- monoclinic zirconia, Ni_Zr, charge +1, spin 1/2, about C1 symmetry, nucleus: O with 1 Ni at 1.85 Å and 2 Zr at 2.10 to 2.17 Å, 2.56 Å from the atom with the most spin: PBEsol on HSE06 geometries (remark: a lower, rearranged state exists) isotropic part of the ¹⁷O hyperfine tensor -7.12 MHz, axial component of the ¹⁷O hyperfine tensor, (A∥ − A_iso)/2 -10.6 MHz, ¹⁷O quadrupolar coupling constant CQ -6.93 MHz, N↑ − N↓ in the atom's Voronoi cell 0.062 electrons
- TiSi2O6 in the amorphous state, one N2 molecule, at one cell's lowest site, centred 2.55 Å from the nearest atom of the undisturbed glass, closest contact N to Ti 2.40 Å: PBE0-D3(BJ) on r²SCAN+rVV10 geometries (remark: not checked against measurements; a learned potential made the glass) E_sol (vs. free gas, < 0 if bound) -0.11 eV